Simulation summary

Crystal; Space group; Case; Method; Remark; E_vac − E_CBM [eV]
Cd2SeTe; Pmc21; (110) surface, 11.5 Å film; HSE12s+SOC; -; 4.01
K2TlVSe4; I-42m; (001) surface, 7.6 Å film; r²SCAN; -; 4.03
(100)-oriented perovskite NaFeF3 surface; -; 8.5 Å thick film; HSE; -; 2.11
PbRuTeO6; P312; (11-20) surface, 5.3 Å film; r²SCAN; -; 5.33
(100)-oriented Cd3Zn2S2Te3 surface; Imm2; 6.4 Å thick film; GGA-PBEsol; -; 4.05
TaGaOCl4; C2; isolated sheet, 3-layer stack; r2SCAN+rVV10; -; 5.13
(11-20)-oriented SnGeSeTe surface; R3m; 4.2 Å thick film; HSEsol; -; 3.79
ilmenite-type MgGeO3; R-3; (10-11) surface, 8.2 Å film; SCAN; -; 3.17
BaZn2Sb2; Pnma; (010) surface, 6.7 Å film; HSE; -; 3.08
RbCdGeAs2; P-1; (001) surface, 12.2 Å film; HSE; -; 2.80
(101)-oriented RbCaCl3 surface; P4/mbm; 8.7 Å thick film; GGA-PBEsol; -; 2.25
SrS3; P-421m; (100) surface, 10.0 Å film; HSE; -; 3.45
(100)-oriented CaHfV2O8 surface; I-4m2; 10.5 Å thick film; r²SCAN; -; 4.86
(10-11)-oriented BaAl2Ti2O8 surface; P-3; 4.1 Å thick film; r2SCAN+D3(BJ); -; 1.99
(010)-oriented Ca3Ir2Ge4 surface; C2/m; 6.4 Å thick film; r2SCAN+SOC; -; 3.87
Cd2In2O5; R3m; (11-20) surface, 3.5 Å film; LDA; -; 5.27
(010)-oriented YMoN3 surface; Pmc21; 11.8 Å thick film; mTASK; -; 2.79
Cs2PtF6; P-3m1; (11-20) surface, 9.3 Å film; GGA-PBEsol; -; 3.89
(010)-oriented Y4N2S2Se surface; C2/m; 5.7 Å thick film; r²SCAN; -; 2.96
CaLaAsSe; R3m; (11-20) surface, 10.7 Å film; r²SCAN; -; 2.94
(100)-oriented ordered In0.5Ga0.5As surface; P-4m2; 18.7 Å thick film; HISS; -; 4.04
Sn2PtS4Se2; -; neutral Se vacancy (VSe) (next to 1 Pt and 2 Sn) in a sheet, supercell size: 27 atoms; SCAN+rVV10; doubtful; 4.90
(110)-oriented BaNb2O6 surface; C2/m; 10.8 Å thick film; HISS; -; 2.11
(100)-oriented Cu2AlBSe4 surface; I-4; 10.8 Å thick film; r²SCAN; -; 5.11